Cd$_{7}$Se$_{3}$Te$_{4}$ (R3m), [1$\bar{1}$00], [0001] shear strain component = +1.2% / DFT-HSE06 / calculated E$_{g}$: 1.03 eV
BaSn$_{2}$Te$_{3}$ (P$\bar{3}$m1), +1.2% [0001] uniaxial strain / PBE0 / calculated E$_{g}$: 1.38 eV
AgC$_{5}$N$_{6}$H$_{3}$ (P2$_{1}$/c), +2.4% [001] uniaxial strain / DFT-HSE06 / calculated E$_{g}$: 2.87 eV
TaMoCo$_{5}$Pt (P4/mmm) / DFT-r2SCAN / calculated E$_{g}$: 0.00 eV
As$_{3}$N$_{5}$ (C2/c), 15 GPa / DFT-HSE06 / calculated E$_{g}$: 3.03 eV
C$_{10}$H$_{12}$P$_{2}$ (P$\bar{1}$) / optB86b-vdW / calculated E$_{g}$: 2.53 eV
Ta$_{6}$W$_{5}$Nb (Immm), -0.5% (001) biaxial strain / DFT-HSE06 / calculated E$_{g}$: 0.00 eV
TiPdGe (P$\bar{6}$2m), +2.4% strain along [0001], no Poisson relaxation / vdW-DF3-opt2 / calculated E$_{g}$: 0.00 eV
Hg$_{3}$Zn$_{2}$CdS$_{3}$Se$_{3}$ (Cm) / DFT-HSE06 / calculated E$_{g}$: 0.94 eV
C$_{32}$H$_{34}$N$_{2}$O$_{2}$S$_{2}$ (P$\bar{1}$), 4.5 GPa / HSE06+D3(BJ) / calculated E$_{g}$: 1.42 eV
LaAuZnSb$_{2}$ (P3m1) / MS1 / calculated E$_{g}$: 0.00 eV
AuPbBi (P3m1), +2% (0001) biaxial strain / DFT-HSE06 / calculated E$_{g}$: 0.00 eV
TiNbSn$_{2}$As$_{2}$ (P4mm), +3% (001) biaxial strain / DFT-HSE06 / calculated E$_{g}$: 0.00 eV
Ta3NbC5 (Cm) / OFR2 / calculated E$_{g}$: 0.00 eV
C$_{6}$Cl$_{4}$O$_{2}$ (P2$_{1}$/c) / GW (G₀W₀@r2SCAN) / calculated E$_{g}$: 4.22 eV
Y$_{2}$Ni$_{2}$In (Immm) / PBEsol+DMFT / calculated E$_{g}$: 0.00 eV
GeSi$_{2}$ (P$\bar{3}$m1), -1.2% (0001) biaxial strain / r2SCAN0 / calculated E$_{g}$: 1.51 eV
HgZnTe$_{2}$ (P3m1) / DFT-HSE06 / calculated E$_{g}$: 0.71 eV
Al$_{4}$BP$_{5}$ (I$\bar{4}$m2) / DFT-r2SCAN / calculated E$_{g}$: 1.29 eV
FeSbO4 (C2) / LC-ωPBE / calculated E$_{g}$: 9.68 eV
NiPtSi2 (Pmn21) / optB86b-vdW / calculated E$_{g}$: 0.00 eV
MgCo$_{2}$AsP (Fmm2), Fmm2-type ordering / r2SCAN+rVV10 / calculated E$_{g}$: 0.00 eV
Hg$_{5}$ZnS$_{4}$Te$_{2}$ (P3m1), in the Cd$_{5}$ZnS$_{4}$Te$_{2}$ lattice / DFT-PBEsol / calculated E$_{g}$: 0.00 eV
Re$_{3}$Si (Fm$\bar{3}$m) / DFT-HSE06 / calculated E$_{g}$: 0.00 eV